DFT results

single hafnium adatom at a close-packed step of Rh(100) by RPBE -> energy at the step's foot relative to the terrace -0.451 eV
a single Al adatom at a B step (with a triangular microfacet) of Pt(111) by DFT (PBEsol) -> energy at the step's foot relative to the terrace -0.860 eV
single Sb adatom at a square-microfacet (A-type) step on the Cu(111) surface by r²SCAN+rVV10 -> energy at the step's foot relative to the terrace -0.961 eV
Zn/Zn(0001), single adatom at an A-type step by DFT (PBEsol) -> energy at the step's foot relative to the terrace -0.854 eV
a single Bi adatom at a close-packed step of Al(100) by DFT (PBEsol) -> energy at the step's foot relative to the terrace -0.071 eV
single Sn atom adsorbed at the B step edge (triangular microfacet) of Hf(0001) by r²SCAN+rVV10 (remark: the slab's magnetism may be an artefact) -> energy at the step's foot relative to the terrace -0.798 eV
single Pd adatom at a square-microfacet (A-type) step on the Os(0001) surface by DFT (PBEsol) -> energy at the step's foot relative to the terrace -1.170 eV
single bismuth adatom at a close-packed step of Au(100) by r²SCAN+rVV10 -> energy at the step's foot relative to the terrace 0.020 eV
single aluminum adatom at a close-packed step of V(110) by r²SCAN+rVV10 (remark: the program warned about an electronic state) -> energy at the step's foot relative to the terrace -0.560 eV
single Mg atom adsorbed at the B step edge (triangular microfacet) of Pd(111) by DFT (PBEsol) (remark: the program warned about an electronic state) -> energy at the step's foot relative to the terrace -0.709 eV
single Zn adatom at a square-microfacet (A-type) step on the Ru(0001) surface by DFT (PBEsol) -> energy at the step's foot relative to the terrace -0.885 eV
a single Co adatom at a B step (with a triangular microfacet) of Ag(111) by r²SCAN+rVV10 -> energy at the step's foot relative to the terrace -0.685 eV
single Mo adatom at a B step (with a triangular microfacet) of fcc Co(111) by RPBE (remark: the adatom is metastable, as it's lower once it enters or rearranges the surface; functionals disagree on its spin) -> energy at the step's foot relative to the terrace -0.426 eV
single Ag adatom at a square-microfacet (A-type) step on the Re(0001) surface by r²SCAN+rVV10 -> energy at the step's foot relative to the terrace -0.558 eV
single Al adatom at a square-microfacet (A-type) step on the Ir(111) surface by DFT (PBEsol) -> energy at the step's foot relative to the terrace -1.464 eV